compound	system	functional	remark	result
t-ZrO2 (101) slab in vacuum (P42/nmc, 5 cation layers)	indexed on a 3.6 × 3.6 × 5.2 Å cell, at -1.5% biaxial strain, bare	PBEsol on r2SCAN+rVV10 geometries	not checked against measurements	surface energy per unit area (mean of both faces, relative to the equally strained crystal) 1.08 J/m2; energy with respect to strain-free monoclinic bulk (P21/c) 382.7 meV per cation; energy of the bulk counterpart under the same strain above the strain-free bulk P21/c phase 83.9 meV per cation; abs. face-to-face vacuum-level offset 0.00 eV
freestanding (111)-oriented monoclinic Hf0.5Zr0.5O2 (P21/c) thin film with a thickness of 5 cation layers	Hf and Zr in alternate planes, in-plane lattice relaxed, with areas as cut, bare	r2SCAN on r2SCAN+rVV10 geometries	not checked against measurements	surface energy per unit area (mean of both faces) 1.36 J/m2; energy measured from that of the bulk P21/c monoclinic structure 416.0 meV per cation; abs. face-to-face vacuum-level offset 0.01 eV
Pca2_1 HfO2 (111) slab in vacuum (5 cation layers)	polar axis c, at +1.5% biaxial strain, with 1 × (OH⁻ added on the positive face and H⁺ added on the negative face) per 46 Å² cell	one-shot HSE06 on r2SCAN+rVV10 orbitals and geometries	not checked against measurements	surface energy per unit area (mean of both faces, relative to the equally strained crystal and free H2O at 0 K) 1.06 J/m2; energy relative to the bulk monoclinic (P21/c) phase without strain and free H2O at 0 K 393.8 meV per cation; energy of the bulk counterpart under the same strain above the strain-free bulk P21/c phase 86.6 meV per cation; ΔE per surface charge pair added by H2O uptake, vs. the bare slab (negative if favorable) -1.939 eV